Simulation summary

r²SCAN gives tetragonal K3PdH5 (P4/mbm) a high-frequency dielectric constant of 3.00, a lattice contribution to the static dielectric constant of 5.14, a RI of 1.73, an optical birefringence of 0.039, a sub-bandgap reflectance of 0.072 and an electronic dipole polarizability of 14.9 Å³ per formula unit.
r2SCAN + spin-orbit coupling predicts that monoclinic Cu2CdGeTe2S2 (C2) (remark: The undoped crystal's own electrons and holes change the coefficient by 10 μV/K or more up to 10¹⁸ per cm³ at 600 K and up to 10¹⁹ at 900 K, and the second set's often at heavier doping and lower temperature too. Those values, of which some even have their sign reversed, hang on the gap, and on giving electrons and holes the same relaxation time. r2SCAN usually makes a gap too narrow. HSE06 gives these bands a gap of 0.97 eV) has a σ_3/τ (undoped, 300 K) of 0.00068 ×10¹⁸ per Ω m s, a σ_3/τ (undoped, 600 K) of 0.074 ×10¹⁸ per Ω m s and a σ_3/τ (undoped, 900 K) of 0.49 ×10¹⁸ per Ω m s.
r2SCAN+rVV10 predicts that CsAgUTe3 (Cmcm) (at 300 K) has a median velocity of phonons carrying heat along the best-conducting direction of 0.99 km/s and a median τ of heat-carrying phonons along the κ_max direction of 15 ps.
r2SCAN + spin-orbit coupling predicts that mobile holes (h⁺) in tetragonal Y2CdGe2 (P4/mbm) (remark: The undoped crystal's own electrons and holes change the coefficient by 10 μV/K or more up to 10²¹ per cm³ at 300 K, up to 10²¹ at 600 K and up to 10²¹ at 900 K, and the second set's often at heavier doping and lower temperature too. Those values, of which some even have their sign reversed, hang on the overlap, and on giving electrons and holes the same relaxation time. r2SCAN can close a real gap. HSE06 gives these bands no gap) has a thermopower S with 1e+18 carriers/cm³ at 600 K of 1 μV K⁻¹, a thermopower S with 1e+19 carriers/cm³ at 600 K of 1 μV K⁻¹, a thermopower S with 1e+20 carriers/cm³ at 600 K of 1 μV K⁻¹ and a thermopower S with 1e+21 carriers/cm³ at 600 K of 3 μV K⁻¹.